First-principles data

Y-Rh-Ga compound YRhGa in Pnma by r2SCAN meta-GGA -> reflectance (450 nm) 49 %, reflectance (550 nm) 51 %, reflectance (633 nm) 49 %, reflectance (650 nm) 50 %
Ta-Mo compound Ta$_{4}$Mo in I4/m by r2SCAN meta-GGA -> formation energy -0.1 eV per atom
Hf3Zr in Pmm2 by r2SCAN meta-GGA -> elastic constant (C11) 184 GPa, elastic constant (C12) 65.1 GPa, elastic constant (C13) 69.8 GPa, elastic constant (C22) 194 GPa, elastic constant (C23) 64.8 GPa, elastic constant (C33) 183 GPa
Cd3BeSe4 in P-43m by r2SCAN+rVV10 -> bulk over shear modulus 2.94, longitudinal sound speed 3.97 km/s, transverse sound speed 1.92 km/s, mean sound speed 2.16 km/s, Debye temperature 220 K, minimum lattice thermal conductivity 0.51 W/(m K)
IrTe6Cl3 in R-3c by r2SCAN+rVV10 -> bulk modulus 25 GPa
wurtzite boron phosphide in P6$_{3}$mc by GW (G₀W₀@r2SCAN) -> theoretical band gap 1.9 eV [measured: BP (F-43m): band gap = 2.1 eV (indirect)]
O7 Se2 U1 in P$\bar{1}$ by r2SCAN+rVV10 shifted to the HSE06 gap -> refractive index at long wavelengths 1.84, electronic permittivity 3.39, refractive index at 589 nm 1.88, birefringence at long wavelengths 0.070, birefringence at 589 nm 0.078, Abbe number 31
AgAu2Zn in Cmmm by r2SCAN meta-GGA -> mean Bader charge (Ag) 0.19 e, mean Bader charge (Au) -0.38 e, mean Bader charge (Zn) 0.57 e
rhodium germanide Rh$_{5}$Ge$_{7}$ in I4mm by r2SCAN meta-GGA -> reflectance (450 nm) 48 %, reflectance (550 nm) 53 %, reflectance (633 nm) 52 %, reflectance (650 nm) 52 %
Ca-Mg-Sn compound CaMg$_{5}$Sn$_{6}$ in C2/m by r2SCAN meta-GGA -> mean Bader basin volume (Ca) 15.0 Å³, mean Bader basin volume (Mg) 8.0 Å³, mean Bader basin volume (Sn) 41.0 Å³
P2 S7 Sm1 Tl2 in C2/c by r2SCAN+rVV10 (remark: 4f levels left out) -> energy above hull 0.0 meV/atom, density 4.70 g/cm³, formation energy with spin-orbit coupling -0.876 eV/atom
lithium phosphide LiP$_{7}$ in I4$_{1}$/acd by r2SCAN meta-GGA -> mean Bader charge (Li) 0.90 e, mean Bader charge (P) -0.13 e
Cl6 Mn1 Rb1 Sb1 in P312 by r2SCAN+U+rVV10 -> volume 31 Å³ per atom
C2H7N7O in P21/c by r2SCAN+rVV10 -> volume 8 Å³ per atom
copper manganese oxide Cu$_{2}$MnO$_{4}$ in Fdd2 by r2SCAN+U -> electrons per atom (filled shells, Cu 3d) 9.1, band centre from the valence band top (filled shells, Cu 3d) -4.25 eV, electrons per atom (filled shells, Mn 3d) 4.9, band centre from the valence band top (filled shells, Mn 3d) -3.75 eV, electrons per atom (filled shells, O 2p) 5.0, band centre from the valence band top (filled shells, O 2p) -3.41 eV
francium zinc fluoride FrZn$_{2}$F$_{6}$ in P$\bar{3}$1m by r2SCAN meta-GGA -> mean Bader charge (Fr) 0.97 e, mean Bader charge (Zn) 1.63 e, mean Bader charge (F) -0.70 e
Rh4Pt2Sn2B in I4/mmm by r2SCAN meta-GGA -> nearest neighbours (Rh–B) 2.06 Å, nearest neighbours (Pt–B) 2.08 Å, nearest neighbours (Rh–Sn) 2.85 Å
Sc-Hf-Al compound Sc$_{4}$HfAl$_{5}$ in P4/mmm by r2SCAN meta-GGA -> bulk modulus 88 GPa
Br1 Cu6 P1 S5 in R3c by r2SCAN meta-GGA -> electron mass (in the ab plane) 0.69 m_e, electron mass (along c) 0.46 m_e
Co2 Fe3 Mo5 O30 Sr10 in P$\bar{1}$ by r2SCAN+U -> density 5.66 g/cm³
sodium thallium promethium iodide Na$_{2}$TlPmI$_{6}$ in R3 by r2SCAN+rVV10 -> mean Bader charge (Na) 0.87 e, mean Bader charge (Tl) 0.61 e, mean Bader charge (Pm) 1.91 e, mean Bader charge (I) -0.71 e
Au1 F6 Ge1 in P$\bar{1}$ by r2SCAN+rVV10 -> theoretical least direct gap 1.62 eV, theoretical band gap with spin-orbit coupling 1.43 eV
Na3Ca2NbO6 in Fddd by r2SCAN meta-GGA -> distance to the next valence band 0.00 eV
Fe2 O3 Pr2 S2 in I4/mmm by r2SCAN meta-GGA -> hole mass (in the ab plane) 3.8 m_e